{"compound": "Al solute at the Σ13 (431)/[-111] symmetrical tilt grain boundary of bcc Mo", "system": "1.01 nm² per solute atom", "method": "RPBE", "remark": "the same calculation in r2SCAN missed its lab check", "impurity segregation energy from substitutional solution in bulk molybdenum, energetically most favourable site (negative if bound) [eV]": -0.11}